First-principles data

Formula	Space group	Case	Method	Remark	Result
La2Ru2Al	C2/c	-	DFT-PBEsol	-	formation enthalpy -0.36 eV per atom
Cs2RbFeF6	Fm-3m, No. 225	-	hybrid DFT (HSE06)	-	cell parameter a 9.303 Å; density 4.298 g cm⁻³; mean nearest-neighbour (NN) spacing 2.295 Å; min. internuclear distance 1.946 Å
VRh4Pt4	I4/mmm, No. 139	(110) face, 11.5 Å slab	hybrid DFT (HSE06)	-	calculated band gap 0.00 eV
La5Ag4Al	P4/mmm, No. 123	(110) face, 10.6 Å slab	hybrid DFT (HSE06)	-	calculated band gap 0.00 eV
PdTl2Br2Cl4	I4/mmm	-	SG4	-	orientationally averaged effective hole mass (harmonic average) 1.077 mₑ
Ba3Sr	P-6m2, No. 187	Lu replacing Ba (Lu_{Ba}) (next to 12 Ba), sublattice concentration 1/27	r2SCAN+SOC	doubtful: it includes the strain energy of another functional's geometry	energy of substitution 1.12 eV
Eu2CN2Cl2	C2/m	(100) surface, 4.7 Å film	hybrid DFT (HSE06)	-	maximum spin magnetic moment on a single atom 6.810 μB
CaO4Cl2	-	neutral Cl vacancy (V_{Cl}) in a sheet, vs. pure elements, 28 atoms/cell	DFT-PBEsol	-	ΔEf 1.04 eV
Rb3AuSn4	Pmmn	-	hybrid DFT (HSE06)	-	cell parameter a 7.296 Å; unit-cell parameter b 13.34 Å; c 6.642 Å; density 4.768 g cm⁻³; mean nearest-neighbour (NN) spacing 3.119 Å; min. internuclear distance 2.813 Å
InGa4As2Sb3	F222, No. 22	Ge replacing Ga (Ge_{Ga}) (site 2 of 2), sublattice concentration 1/12	DFT (LDA)	doubtful: it includes the strain energy of another functional's geometry	energy of substitution 1.02 eV
Ta3W3S6SbTe5	P31m, No. 157	pair in the close arrangement	r2SCAN+rVV10+SOC	-	mean density of states in a window of roughly ±0.4 eV centred on EF 0.420 states/eV per atom
TiCr2	Fd-3m	Y substituting for Ti, 1 in 8	v2-sregTM	-	mean density of states in a window of roughly ±0.4 eV centred on EF 0.807 states/eV per atom
WMo3S3Se5	Pm, No. 6	Cl replacing S (Cl_{S}) (site 1 of 3), sublattice concentration 1/6	DFT (LDA)	doubtful: it includes the strain energy of another functional's geometry	energy of substitution 1.08 eV
Sr2CdO3	Immm, No. 71	(001) face, 10.4 Å slab	DFT (r2SCAN)	-	ionization potential (IP) 2.79 eV
Hg3Zn2Te5	Imm2, No. 44	(100) face, 8.9 Å slab	DFT-PBEsol	-	calculated band gap 0.98 eV
CmO2	Fm-3m, No. 225	Ta replacing Cm (Ta_{Cm}), sublattice concentration 1/8	SCAN+rVV10	doubtful: it includes the strain energy of another functional's geometry	energy of substitution -0.24 eV